Task: estimate the detailed balance with unit sticking on r2SCAN+rVV10//rev-vdW-DF2 result for CH3CH2CH3 adsorbed on the Si-terminated HfSi(210) surface (b < c < a) (remark: the same calculation in rev-vdW-DF2 missed its lab check on binding energies).
Answer: log10 k_des(200 °C) in s⁻¹ 10.2, log10 k_des(300 °C) in s⁻¹ 11.0 and log10 k_des(400 °C) in s⁻¹ 11.6

Q: What does r2SCAN meta-GGA give for the P_Si-V_O associate in quartz (SiO2) in #154 (net spin 0 μB at charge +3 and 1 μB at charge +2, in a metastable form at charge +2) (remark: it has rearranged away from the named sites; the pair isn't bound at some charges; an unsure charge correction; such values missed their lab check)?
A: The relaxation energy in charge state +3, from the equilibrium geometry of charge state +2 is 1.94 eV, the Huang–Rhys factor for lattice relaxation after the charge-state change +2 → +3, evaluated in charge state +3 is 50, the effective phonon energy ħΩ in charge state +3, along the +3/+2 configuration coordinate is 34 meV, the relaxation energy in charge state +2, from the equilibrium geometry of charge state +3 is 2.26 eV, the Huang–Rhys factor for lattice relaxation after the charge-state change +3 → +2, evaluated in charge state +2 is 46 and the effective phonon energy ħΩ in charge state +2, along the +3/+2 configuration coordinate is 44 meV.

Q: What does r2SCAN meta-GGA give for an adsorbed Zr atom on Si-terminated ZrSi(010) (CrB type) (ideal cut, lowest-energy termination) (remark: not checked against measurements; uses lower magnetic states in which it wasn't relaxed)?
A: The Vineyard attempt frequency along [001] is 0.25 THz and the magnitude of the imaginary mode frequency at the saddle point for the hop along [001] is 1.2 THz.

Task: estimate the HISS result for oxygen atom at a regular site near the amorphous Al2O3/amorphous InGaZnO4 interface (0.7 Å into the amorphous InGaZnO4 from interface 2, total charge +1, reaction: O-H → H on another O, sought towards the channel's middle) (remark: one path at one site in one model; the products have a lower arrangement; not checked against measurements).
Answer: reverse energy barrier 0.24 eV and ΔE = E_final − E_initial 0.08 eV

Task: estimate the ωB97M-V//r2SCAN+rVV10 result for the reaction OH* + BuSH → SBu* + H2O (BuSH = butanethiol) on 4H-SiC(0001) with each outermost Si atom capped by a single OH (0.98 nm² cell) (remark: not checked against measurements; on the hexagonally stacked one of this polytype's two terraces).
Answer: energy of the adsorbed products relative to the separated reactants 0.54 eV, ΔE, separated reactants → separated products 0.84 eV and reaction energy for desorption of the gaseous product 0.31 eV

Task: estimate the r2SCAN+rVV10 result for layered hexagonal phase of ZnO with a beryllium cation fraction of 4.17%, constrained to stay flat (stress-free, one quasi-random Zn46Be2O48 cell).
Answer: cell volume normalized per cation site 22.09 Å3 and axial ratio c/a 1.327

Q: What does PBE0-D3(BJ)//ωB97X-D3(BJ) give for the electron-induced dipolar dissociation of gaseous GeH(OH)2 into GeH(OH)⁺ and OH⁻ (remark: not checked against measurements)?
A: The thermodynamic threshold energy at 0 K is 10.11 eV.

Q: What does HSE06 on r2SCAN geometries give for an O atom (bonded to 4 Zn; 2.98 Å from the defect) at an O vacancy holding one H (charge +1; as H on metal; the missing O was bonded to 3 In and 1 Zn; nearest metals In at 2.1 Å, In at 2.3 Å, In at 2.4 Å, Zn at 2.4 Å and Zn at 3.0 Å) in non-crystalline InGaZnO4 (remark: such values missed their lab check; a learned potential made the glass)?
A: The oxygen-17 quadrupolar coupling C_Q is 3.72 MHz.

Q: What does DFT (PBEsol) give for substitutional S on Al sites at the Al3Sc(111)/O-terminated α-quartz SiO2(0001) coincidence interface (one solute atom per 0.87 nm², matched at 3:4 surface cells, rotated by 30°, SiO2 strained by 1.7% and 1.7%) (remark: not checked against measurements; an idealized interface, with no sites tried inside the SiO2; the partner has distorted; a lower structure may exist)?
A: The E_seg at the most stable segregation site, relative to a substitutional site in bulk Al3Sc (negative if bound) is -2.57 eV.

Q: What does r2SCAN+rVV10 give for the reaction Si-OH + HF → Si-F + H2O of one molecule with one Si-OH bond in amorphous SiO2 with one OH group to six Si (modelled as Si36O75H6) (at one 1.61 Å bond picked as typical, with the attacked Si bonded to 4 O, and the leaving O to 1 H and 1 Si at an angle of 124° to the bond) (remark: this method missed its lab check on reaction energies; the glass is a bond-switching model)?
A: The reaction free energy (25 °C, 1 bar of each gas, by-product in the gas phase) is -0.31 eV, the reaction free energy (400 °C, 1 bar of each gas, by-product in the gas phase) is -0.35 eV and the reaction free energy (900 °C, 1 bar of each gas, by-product in the gas phase) is -0.38 eV.

Q: What does ωB97M-V//ωB97X-D3(BJ) give for the gas-phase reaction AsCl2(SH)⁻ → AsCl(SH) + Cl⁻ (remark: not checked against measurements)?
A: The ΔE_diss(0 K) is 1.38 eV.

Q: What does r2SCAN ΔSCF on r2SCAN+rVV10 geometries give for a surface Co atom (bonded to 9 Co, and to B of the adsorbate; 0.1 Å above the adsorbate-free surface's top heavy atom; one of 2 alike) beside reacted B2H6 (split into B2H5 (on Co) and H (on Co)) on bare Co(0001) (coverage 1.19 per nm²) (remark: its lab check passed, but had no case like this; its calibration, in a metal, may not carry over; other products may be lower; about the mean of a spin-split line)?
A: The cobalt 2p3/2 electron binding energy below the Fermi level after calibration against a single experimental peak is 778.30 eV.